Si4O5N2 on (001) silicon, Si atom (bonded to 1 O at 1.68 Å and 3 Si at 2.32 to 2.36 Å; bonded to the added O; 1.0 Å into the Si from the interface) at a Si dangling bond (backed by three Si, a centre of the Pb family) with added OH (charge 0; 0.7 Å into the Si from the interface) in a stack by PBEsol ΔSCF on HSE06 geometries (remark: atoms' shifts narrowly missed their lab check; one small model of the interface; the frozen core made Si's shifts 12% too large in test molecules) → core-level Si 2p binding-energy shift (relative to the mean line inside the Si without the defect) 0.52 eV, initial-state part of the Si 2p shift (relative to the mean line inside the Si without the defect) 0.13 eV, final-state (screening) part of the Si 2p shift (relative to the mean line inside the Si without the defect) 0.39 eV
gaseous MgCl(OEt), name: chloro(ethoxo)magnesium by binary-encounter-Bethe (BEB) theory on G0W0 levels//ωB97X-D3(BJ) (remark: not checked against measurements) → total electron-impact ionization cross section at 100 eV 13.4 Å², total electron-impact ionization cross section at 200 eV 10.5 Å², total electron-impact ionization cross section at 500 eV 6.08 Å², total electron-impact ionization cross section at 1000 eV 3.67 Å²
Si vacancy near the interface of nitrided SiO2 on Si0.75Ge0.25(110) strained to Si, distance into Si0.75Ge0.25 from interface 1: 2.7 Å, first coordination shell of 2 Ge and 2 Si by hybrid DFT (HSE06) (remark: one site in one model; one charge is only metastable; a nearby site is lower; a lower state of another sort isn't counted; includes a wider rearrangement of the stack; its rebonding leaves an atom further out short of a bond; not converged with the cell's size; this method missed its lab check) → transition level above valence band of Si0.75Ge0.25 (+2/+1) -0.28 eV, transition level below conduction band of Si0.75Ge0.25 (+2/+1) 1.17 eV, transition level above valence band of amorphous SiO2 (+2/+1) 3.49 eV, transition level below conduction band of amorphous SiO2 (+2/+1) 3.98 eV
a-InGaZnO (In:Ga:Zn = 1:1:4), Zn atom (bonded to 4 O at 1.90 to 2.05 Å), no defects, quench #6 by r2SCAN with semicore states (remark: such values missed their lab check; a learned potential made the glass) → quadrupole coupling C_Q of ⁶⁷Zn -25.5 MHz
bare W(110), band of the rock of CH3 bonded to Si (mixed with the rock of CH3 bonded to Si and W; the lower in wavenumber of 2 such; one mode per cell) at the reacting site after the step SiMe3(NMe2) → SiMe3* + NMe2*, 1.1 nm² cell by rev-vdW-DF2 (remark: not checked against measurements; the product may have lower forms) → infrared intensity (per cell, field normal to the surface) 0.3 km/mol
Si-doped BP (F-43m, 6.7×10²⁰ cm⁻³, 1.56% of P sites substituted), periodic neutral impurities, r2SCAN lattice of the undoped host, spin-orbit coupling neglected by HSE06 on r2SCAN geometries (remark: not checked against measurements) → Fermi level below the valence band edge (undoped host with as many holes in jellium) 0.234 eV
4H-SiC in P63mc, Ga on Si's site next to interstitial O, 4H polytype, charge 0, spin 1/2, on the quasi-cubic site of Si, about Cs symmetry, nucleus: Si with 4 C at 1.86 to 1.89 Å, 4.46 Å from the atom with the most spin, mean of 2 alike by hybrid DFT (HSE06) → net spin on the atom (in its Voronoi cell) 0.008 electrons, net s spin on the atom (in its PAW sphere) 0.001 electrons, net p spin on the atom (in its PAW sphere) 0.004 electrons, net d spin on the atom (in its PAW sphere) 0.001 electrons
(101)-oriented alpha-cristobalite SiO2 with 4.9 Q3 Si-OH surface sites per nm², band of the bend of OH bonded to Hf and Si (the lower in wavenumber of 2 such; one mode per cell) at the reacting site before the step Hf-O-H* + ZnEt2 → Hf-O-ZnEt* + C2H6 (earlier: HfCl4 binds at O-H and loses Cl as HCl, then H2O replaces the grafted group's Cl with OH, releasing HCl (three times)), cell covering 1.6 square nanometres by DFT (PBEsol) (remark: such values missed their lab check in r2SCAN+rVV10; less sure, as it couples to atoms that were held) → harmonic wavenumber 546 cm-1